crystal; system; method; d(Si–Cl) at the TS (bond cleaved) [Å]; lower-bound estimate of the transition structure's imaginary frequency [cm^-1]
clean (100) surface of Cu; reaction SiH2Cl2 → SiH2Cl* + Cl* (dissociative adsorption), 1.01 nm² slab cell; r2SCAN+rVV10; 2.66; 167